First-principles data

| formula | case | method | remark | N 1s XPS binding energy referred to the vacuum level of the surface before adsorption and calibrated to a single measured peak [eV] | N 1s core-level shift with respect to the substrate line [eV] | initial-state N 1s chemical shift referenced to the substrate signal [eV] | final-state (screening) contribution to the N 1s binding energy shift from the substrate line [eV] |
|---|---|---|---|---|---|---|---|
| Si3N4(0001) (β phase, NH2: 6.0 nm⁻², NH: 6.0 nm⁻²) | surface N atom (bonded to H and Si, and to Hf of the adsorbate; accepting an H bond from N; 0.1 Å above the adsorbate-free surface's top heavy atom) beside the adsorbed product of the step N-H* + Hf(NEt2)4 → N-Hf(NEt2)3* + HNEt2, θ = 0.67 nm⁻² | r2SCAN ΔSCF on r2SCAN+rVV10 geometries | its lab check passed, but had no case like this; the product may have lower forms | 400.37 | -0.05 | -0.05 | 0.00 |